Q: What does PBEsol on HSE06 geometries give for the V_O–V_O complex in baddeleyite (ZrO2) (charge +1, spin 1/2, on the O site with 4 Zr at a mean 2.21 Å and the O site with 3 Zr at a mean 2.09 Å, about C1 symmetry, nucleus: Zr with 6 O at 2.03 to 2.26 Å, with the most spin) (remark: hardly checked against measurements for such a metal; the orbital term is left out, and may be large; the isotropic part lacks core polarization)?
A: The axial ⁹¹Zr hyperfine coupling b (A∥ = a + 2b) is -12.6 MHz.

Q: What does PBEsol on HSE06 geometries give for the N_i defect in ZrHfO4 (Pc) (polar orthorhombic phase, Hf and Zr in alternate (001) planes, charge -2, spin 1/2, about C1 symmetry, nucleus: Zr with 1 N at 2.11 Å and 7 O at 2.14 to 2.61 Å, 2.11 Å from the atom with the most spin) (remark: this charge is never the stable one; the isotropic part lacks core polarization)?
A: The axial ⁹¹Zr hyperfine coupling b (A∥ = a + 2b) is -1.46 MHz.